First-principles data

Compound & Space group & Case & Method & Remark & Result \\
\hline
strontium ruthenium oxide (Sr₃RuO₆) & C2/m & uniaxial [100] strain of -0.5% & GGA-PBEsol & - & mean density of states in a window of roughly ±0.2 eV centred on EF 0.489 states/eV per atom; spin polarization near the Fermi level 93.19 %; maximum local spin moment 1.272 Bohr magnetons; energy difference ΔE with respect to the unstrained lattice 0.185 meV/atom; uniaxial tensile stress (negative in compression) -0.704 GPa \\
TiMoNiSi3 & Amm2 & - & GGA-PBEsol & - & mean density of states in a window of roughly ±0.2 eV centred on EF 0.726 states/eV per atom \\
WFeNi6 & P4/mmm & at 10 GPa & SCAN+rVV10 & - & mean density of states in a window of roughly ±0.2 eV centred on EF 0.897 states/eV per atom; spin polarization near the Fermi level -16.80 %; maximum local spin moment 3.224 Bohr magnetons \\
Ca₂Rh₃Zn intermetallic & R3̄m & - & PBEsol+SOC & - & mean density of states in a window of roughly ±0.2 eV centred on EF 0.835 states/eV per atom \\
Ta₅Nb intermetallic & P3̄m1 & uniaxial [0001] strain of +1.5% & GGA-PBEsol & - & mean density of states in a window of roughly ±0.2 eV centred on EF 1.299 states/eV per atom; energy difference ΔE with respect to the unstrained lattice 2.229 meV/atom; uniaxial tensile stress (negative in compression) 2.789 GPa \\
Sr2PtNiO6 & R-3 & -1% biaxial strain in the (11-20) plane & GGA-PBEsol & - & mean density of states in a window of roughly ±0.2 eV centred on EF 0.549 states/eV per atom; energy difference ΔE with respect to the unstrained lattice 1.685 meV/atom; mean in-plane normal stress in the tension-positive convention -2.215 GPa \\
Pb3ZnSTe3 & R3m & on the lattice of Hg3ZnSTe3 & TASK & - & mean density of states in a window of roughly ±0.2 eV centred on EF 0.232 states/eV per atom \\
tin lead mercury telluride (Sn₂Pb₂HgTe₅) & Cm & - & GGA-PBEsol & - & mean density of states in a window of roughly ±0.2 eV centred on EF 0.231 states/eV per atom \\
ordered Ga₂BiSe₀.₅S₀.₅ & I4̄m2 & - & OFR2 & - & mean density of states in a window of roughly ±0.2 eV centred on EF 0.315 states/eV per atom \\
GdAu₂Pb intermetallic & Fm3̄m & - & TASK & - & mean density of states in a window of roughly ±0.2 eV centred on EF 0.342 states/eV per atom; average electron speed at the Fermi level 10.34 10⁵ m/s; spin polarization near the Fermi level -3.43 %; maximum local spin moment 6.815 Bohr magnetons \\
strontium scandium sulfide (SrScS₂) & R3̄m & - & SCAN & - & mean density of states in a window of roughly ±0.2 eV centred on EF 0.439 states/eV per atom; average electron speed at the Fermi level 5.046 10⁵ m/s \\
molybdenum silicide (Mo₂Si) & P6̄2m & cell parameters taken from Fe₂Si & GGA-PBEsol & - & mean density of states in a window of roughly ±0.2 eV centred on EF 0.479 states/eV per atom \\
Ag₂Cu₃CoSn₂ intermetallic & Pm & at 6 GPa & MS1 & - & mean density of states in a window of roughly ±0.2 eV centred on EF 0.451 states/eV per atom \\
Pt₄Ni₅ intermetallic & I4/mmm & - & r²SCAN & - & mean density of states in a window of roughly ±0.2 eV centred on EF 1.176 states/eV per atom; spin polarization near the Fermi level -70.97 %; maximum local spin moment 0.923 Bohr magnetons \\
TiMo3N4 & P2/m & +3% biaxial strain in the (001) plane & GGA-PBEsol & - & mean density of states in a window of roughly ±0.2 eV centred on EF 0.468 states/eV per atom; energy difference ΔE with respect to the unstrained lattice 35.06 meV/atom; mean in-plane normal stress in the tension-positive convention 18.41 GPa \\
YScTi2V2Ir4 & C222 & - & GGA-PBEsol & - & mean density of states in a window of roughly ±0.2 eV centred on EF 0.758 states/eV per atom \\
AuCu2GeTe4 & I-42m & +1% biaxial strain in the (001) plane & HSE & - & mean density of states in a window of roughly ±0.2 eV centred on EF 0.423 states/eV per atom \\
AlRu2MoN4 & P3m1 & on the lattice of CrRu2MoN4 & r²SCAN & - & mean density of states in a window of roughly ±0.2 eV centred on EF 0.558 states/eV per atom \\
Ir₅Ag intermetallic & P4/mmm & cell parameters taken from Ir₅Cu & r²SCAN & - & mean density of states in a window of roughly ±0.2 eV centred on EF 0.829 states/eV per atom; GH 197.6 GPa; E_VRH 509.7 GPa; c11 689.3 GPa; c12 224.9 GPa; c13 309.3 GPa \\
NiAuPd₃In intermetallic & P6̄m2 & - & r²SCAN & doubtful: the average over energy may be far from the value at the Fermi level itself, and can even change the other way & mean density of states in a window of roughly ±0.2 eV centred on EF 0.415 states/eV per atom \\
strontium silicide (Sr₂Si₃) & Cmcm & +2.4% biaxial strain parallel to (001) & r²SCAN-L & - & mean density of states in a window of roughly ±0.2 eV centred on EF 0.455 states/eV per atom \\
FeAlSn intermetallic & I4mm & cell parameters taken from FeAlGe & GGA-PBEsol & - & mean density of states in a window of roughly ±0.2 eV centred on EF 0.473 states/eV per atom; average electron speed at the Fermi level 2.744 10⁵ m/s; spin polarization near the Fermi level -27.81 %; GH 85.83 GPa; E_VRH 231.0 GPa; c11 274.6 GPa \\
Ti₃NbCoAl₅ intermetallic & P4mm & - & GGA-PBEsol & - & mean density of states in a window of roughly ±0.2 eV centred on EF 0.731 states/eV per atom \\
titanium scandium nitride (Ti₆Sc₂N) & P3̄m1 & - & GGA-PBEsol & doubtful: the average over energy may be far from the value at the Fermi level itself, and can even change the other way & mean density of states in a window of roughly ±0.2 eV centred on EF 1.107 states/eV per atom \\
bismuth selenide (Bi₃Se₄) & R3̄m & +2% uniaxial deformation along [0001], cell otherwise fixed & TM & - & mean density of states in a window of roughly ±0.2 eV centred on EF 0.367 states/eV per atom \\
Pt₅Rh₃ intermetallic & R3̄m & - & r²SCAN & doubtful & mean density of states in a window of roughly ±0.2 eV centred on EF 1.793 states/eV per atom \\
TaAg intermetallic & Cmme & - & r²SCAN & - & mean density of states in a window of roughly ±0.2 eV centred on EF 0.682 states/eV per atom; average electron speed at the Fermi level 4.684 10⁵ m/s; GH 42.46 GPa; E_VRH 116.2 GPa; Poisson's ratio νH in the Hill approximation 0.369; polycrystalline longitudinal elastic wave velocity vl 3.872 km s⁻¹ \\
Ni₇Sn intermetallic & P6̄m2 & - & r²SCAN & - & mean density of states in a window of roughly ±0.2 eV centred on EF 1.239 states/eV per atom; spin polarization near the Fermi level -69.82 %; maximum local spin moment 0.823 Bohr magnetons \\
ordered Ta₀.₂Nb₀.₈Ru & P2/m & +2.4% uniaxial deformation along [001], cell otherwise fixed & r²SCAN & - & mean density of states in a window of roughly ±0.2 eV centred on EF 0.624 states/eV per atom; uniaxial tensile stress (negative in compression) 8.333 GPa \\
ZrHf₄Co intermetallic & P4/mmm & +2.4% uniaxial deformation along [001], cell otherwise fixed & GGA-PBEsol & - & mean density of states in a window of roughly ±0.2 eV centred on EF 1.087 states/eV per atom; energy difference ΔE with respect to the unstrained lattice 5.306 meV/atom; uniaxial tensile stress (negative in compression) 3.386 GPa \\
V₄ZnC₂As & P6̄m2 & - & HSE & - & mean density of states in a window of roughly ±0.2 eV centred on EF 0.362 states/eV per atom \\
In₅N₄P & R3m & - & r²SCAN-L & - & mean density of states in a window of roughly ±0.2 eV centred on EF 0.068 states/eV per atom \\